First-principles data

r2SCAN+rVV10 predicts that Tl2InSe3 in #15 has a PDOS(EF) of thallium 6s orbitals per eV per atom of Tl of 0.25, a PDOS(EF) of thallium 6p orbitals per eV per atom of Tl of 0.063, a PDOS(EF) of indium 5s orbitals per eV per atom of In of 0.022, a PDOS(EF) of indium 5p orbitals per eV per atom of In of 0.045 and a PDOS(EF) of selenium 4p orbitals per eV per atom of Se of 0.37. r2SCAN meta-GGA gives ZrVCr in Imma a PDOS(EF) of zirconium 4d orbitals per eV per atom of Zr of 1.01, a PDOS(EF) of vanadium 3d orbitals per eV per atom of V of 1.26 and a PDOS(EF) of chromium 3d orbitals per eV per atom of Cr of 0.77. r2SCAN meta-GGA gives Fe6CoIr in #123 a PDOS(EF) of iron 3d orbitals per eV per atom of Fe of 0.26, a PDOS(EF) of cobalt 3d orbitals per eV per atom of Co of 0.22 and a PDOS(EF) of iridium 5d orbitals per eV per atom of Ir of 0.28. r2SCAN meta-GGA predicts that Ca5Pd4Ag in #123 has a PDOS(EF) of calcium 3d orbitals per eV per atom of Ca of 0.27, a PDOS(EF) of palladium 4d orbitals per eV per atom of Pd of 0.10 and a PDOS(EF) of silver 4d orbitals per eV per atom of Ag of 0.022. r2SCAN meta-GGA predicts that Ni3Pt in #25 has a PDOS(EF) of nickel 3d orbitals per eV per atom of Ni of 1.29 and a PDOS(EF) of platinum 5d orbitals per eV per atom of Pt of 0.54. r2SCAN meta-GGA gives Cr3RuIr4 in #51 a PDOS(EF) of chromium 3d orbitals per eV per atom of Cr of 0.69, a PDOS(EF) of ruthenium 4d orbitals per eV per atom of Ru of 0.50 and a PDOS(EF) of iridium 5d orbitals per eV per atom of Ir of 0.50. r2SCAN meta-GGA gives TaSi in P213 a PDOS(EF) of tantalum 5d orbitals per eV per atom of Ta of 0.44 and a PDOS(EF) of silicon 3p orbitals per eV per atom of Si of 0.11. r2SCAN meta-GGA gives Ti3NSe3 in P21/m a PDOS(EF) of titanium 3d orbitals per eV per atom of Ti of 0.72, a PDOS(EF) of nitrogen 2p orbitals per eV per atom of N of 0.044 and a PDOS(EF) of selenium 4p orbitals per eV per atom of Se of 0.079. r2SCAN meta-GGA predicts that Zr2Rh3In2 in R-3m has a PDOS(EF) of zirconium 4d orbitals per eV per atom of Zr of 0.28, a PDOS(EF) of rhodium 4d orbitals per eV per atom of Rh of 0.22, a PDOS(EF) of indium 5s orbitals per eV per atom of In of 0.026 and a PDOS(EF) of indium 5p orbitals per eV per atom of In of 0.21. r2SCAN meta-GGA predicts that Hf3Pd2CuAl3 in #189 has a PDOS(EF) of hafnium 5d orbitals per eV per atom of Hf of 0.71, a PDOS(EF) of palladium 4d orbitals per eV per atom of Pd of 0.21, a PDOS(EF) of copper 3d orbitals per eV per atom of Cu of 0.095 and a PDOS(EF) of aluminum 3p orbitals per eV per atom of Al of 0.18. r2SCAN meta-GGA predicts that Sc2NiGa5 in #139 has a PDOS(EF) of scandium 3d orbitals per eV per atom of Sc of 0.54, a PDOS(EF) of nickel 3d orbitals per eV per atom of Ni of 0.59, a PDOS(EF) of gallium 4s orbitals per eV per atom of Ga of 0.044 and a PDOS(EF) of gallium 4p orbitals per eV per atom of Ga of 0.16. r2SCAN meta-GGA predicts that Sc2Ta4Zn3C3 in #15 has a PDOS(EF) of scandium 3d orbitals per eV per atom of Sc of 0.56, a PDOS(EF) of tantalum 5d orbitals per eV per atom of Ta of 0.65, a PDOS(EF) of zinc 3d orbitals per eV per atom of Zn of 0.018 and a PDOS(EF) of carbon 2p orbitals per eV per atom of C of 0.10. r2SCAN meta-GGA gives SrLa2Ru in #160 a PDOS(EF) of strontium 4d orbitals per eV per atom of Sr of 0.58, a PDOS(EF) of lanthanum 5d orbitals per eV per atom of La of 0.45, a PDOS(EF) of lanthanum 4f orbitals per eV per atom of La of 0.030 and a PDOS(EF) of ruthenium 4d orbitals per eV per atom of Ru of 0.12. r2SCAN meta-GGA gives Sc6Ag5Ga in #65 a PDOS(EF) of scandium 3d orbitals per eV per atom of Sc of 0.90, a PDOS(EF) of silver 4d orbitals per eV per atom of Ag of 0.068, a PDOS(EF) of gallium 4s orbitals per eV per atom of Ga of 0.018 and a PDOS(EF) of gallium 4p orbitals per eV per atom of Ga of 0.40. r2SCAN meta-GGA gives ScNiIn in #189 a PDOS(EF) of scandium 3d orbitals per eV per atom of Sc of 1.03, a PDOS(EF) of nickel 3d orbitals per eV per atom of Ni of 0.49, a PDOS(EF) of indium 5s orbitals per eV per atom of In of 0.026 and a PDOS(EF) of indium 5p orbitals per eV per atom of In of 0.69. r2SCAN meta-GGA gives α′-Ag3In in #221 a PDOS(EF) of silver 4d orbitals per eV per atom of Ag of 0.047, a PDOS(EF) of indium 5s orbitals per eV per atom of In of 0.11 and a PDOS(EF) of indium 5p orbitals per eV per atom of In of 0.57.